crystal	space group	case	functional	formation energy [eV per atom]	experiment
RbK3Pt2Te4	Pmm2	-	r²SCAN+rVV10	-0.93	-
Na2SnS3	P21	-	DFT (r2SCAN)	-0.96	-
hexagonal Ge2Sb2Te5	P-3m1	-	r²SCAN+D4	-0.08	formation enthalpy -96.16 kJ/mol (layered tetradymite-like, 298 K, silver-saturated, extrapolated from 455-505 K, EMF of galvanic cells)
YPtIn	#62	spin-unpolarized	DFT (r2SCAN)	-1.10	-